crystal & symmetry & theory & result \\
\hline
Cs₂HfSeS₂ & #63 & r2SCAN+rVV10 & average Bader volume of Cs 38.5 Å^3; average Bader volume of Hf 13.9 Å^3; average Bader volume of Se 46.6 Å^3; average Bader volume of S 32.1 Å^3 \\
Ca₄MgIn & #12 & r²SCAN & average Bader volume of Ca 20.8 Å^3; average Bader volume of Mg 60.2 Å^3; average Bader volume of In 60.9 Å^3 \\
C2H6Cd3I6N2O2 & Pnnm & r2SCAN+rVV10 & average Bader volume of Cd 18.0 Å^3; average Bader volume of C 7.2 Å^3; average Bader volume of O 16.8 Å^3; average Bader volume of N 19.2 Å^3; average Bader volume of H 4.4 Å^3; average Bader volume of I 45.9 Å^3 \\
Zn₂In₂Sn & #127 & r²SCAN & average Bader volume of Zn 17.6 Å^3; average Bader volume of In 23.9 Å^3; average Bader volume of Sn 27.3 Å^3 \\
Bi₄In₂S₉ & #165 & r2SCAN+rVV10 & average Bader volume of Bi 22.4 Å^3; average Bader volume of In 15.7 Å^3; average Bader volume of S 29.0 Å^3 \\
C₆H₁₈I₂N₂ & #14 & r2SCAN+rVV10 & average Bader volume of C 8.3 Å^3; average Bader volume of H 5.8 Å^3; average Bader volume of N 13.1 Å^3; average Bader volume of I 55.8 Å^3 \\
Cs3LiU2Se6 & C2/m & r2SCAN+rVV10 & average Bader volume of Cs 37.1 Å^3; average Bader volume of Li 4.6 Å^3; average Bader volume of U 21.1 Å^3; average Bader volume of Se 38.1 Å^3 \\
K₂YUTe₄ & #10 & r2SCAN+rVV10 & average Bader volume of K 22.3 Å^3; average Bader volume of Y 16.8 Å^3; average Bader volume of U 24.5 Å^3; average Bader volume of Te 50.6 Å^3 \\